r2SCAN gives Ba3GaN3 [P63/m] a bulk modulus of 45 GPa.